DFT results

crystal & space group & system & functional & remark & result \\
\hline
a-WO$_3$ surface (4.1 OH nm⁻²) representing the native oxide of tungsten & - & reaction Hf(NMe2)4 → HfC8H24N4(H2)* (in which the surface's O-H bond parts, with what it took from the surface in brackets; Hf(NMe2)4 = tetrakis(dimethylamido)hafnium) at a full inhibitor layer of trimethoxy(propyl)silane (bound by Si(nPr)(OMe)3 + H* → SiC5H13O2* + CH4O; 2.0 per nm²), less one molecule per cell,, at a gas pressure of 10 Pa, in a 1.46 nm² simulation cell & transition-state theory on rev-vdW-DF2//r²SCAN+rVV10 & not checked against measurements; from a constrained structure, not a true saddle; one patch of a glass that a learned potential made; the final products' energy is unknown; with estimated vibrations & log10 of the net rate per site in s⁻¹, ignoring competing reactions (150 °C) -43.4; log10 of the net rate per site in s⁻¹, ignoring competing reactions (250 °C) -36.2; log10 of the net rate per site in s⁻¹, ignoring competing reactions (350 °C) -31.3 \\
bare W(110) versus amorphous Si$_3$N$_4$ with 4.3 NH$_2$ and 4.3 NH per nm² & - & initial uptake of MoF6 after the inhibitor aniline (100 Pa; a layer with a one-molecule gap in each cell wherever it stays), precursor pressure of 10 Pa & transition-state theory on optB88-vdW//r²SCAN+rVV10 (no better than guessing on published processes) & r2SCAN+rVV10 missed its lab check on sticking probabilities; first steps on ideal surfaces, not a film's selectivity; one patch of a glass that a learned potential made; the slab has a lower form; this approach missed its lab check on selectivity; uptake on W(110) is rough & log10 of the uptake rate on W(110) over that on Si3N4 (250 °C) 0.5; log10 of the uptake rate on W(110) over that on Si3N4 (400 °C) 1.8 \\
α-cristobalite SiO2(101) with 4.9 single silanols per nm² & - & N atom (in C12H29HfN3; bonded to 2 C and Hf; N-C 1.46 Å, N-Hf 2.02 Å; one of 2 alike) of the adsorbed product of the step O-Hf(NEt2)3* + H → O-Hf(NEt2)2(NEtCHMe)* + H2 (earlier: Hf(NEt2)4 binds at O-H and loses NEt2 as HNEt2), coverage 0.61 per nm² & r²SCAN on r²SCAN+rVV10 geometries & the product may have lower forms & Bader charge of N (ground state) -1.27 e; Bader charge of N (with the core hole, counting its charge) -1.20 e; adsorbate's gain of Bader electrons with the core hole (which overstates the charge transfer) 0.12; range of the initial-state N 1s shifts over the like atoms (highest less lowest) 0.31 eV \\
one palladium atom incorporated on the scandium sublattice of Al$_3$Sc at 4.9 Å below the Al/Sc-terminated (111) face & - & - & BEEF-vdW on rescaled rev-vdW-DF2 geometries & the same calculation in rev-vdW-DF2 missed its lab check on pure metals & substitution energy (Pd taken from solid Pd, Sc returned to solid Sc) 1.24 eV \\
Sb substituting for one Si atom in the outermost atomic layer of Si-terminated Mo$_3$Si(110) & - & - & BEEF-vdW on rescaled rev-vdW-DF2 geometries & the same calculation in rev-vdW-DF2 missed its lab check on pure metals & substitution energy (Sb taken from gaseous SbH3 minus 3/2 H2, Si returned to solid Si) -1.84 eV; segregation energy (from the like site 3.2 Å deep, negative if this site is favored) -2.36 eV \\
boron interstitial embedded in the layer of an unsupported 2H-MoS$_2$ monolayer & - & - & rev-vdW-DF2 & the same atoms are lower as another defect; not checked against measurements & binding energy of the free neutral atom to the sheet (positive if bound) 2.60 eV \\
α-Al2O3 & R-3c & interstitial O, net spin 1 μB at charge -1 and 0 μB at charge -2 & HISS & one charge is never the lowest (negative U); such barriers missed their lab check, and real ones can be far lower & classical capture barrier from the configuration-coordinate curves (electron capture at charge -1) 0.39 eV; Marcus capture barrier (electron capture at charge -1) 0.33 eV; Marcus capture barrier (hole capture at charge -2) 0.12 eV \\
PdAl2 & Fm-3m & - & r²SCAN & - & lattice constant a 5.9031 Å \\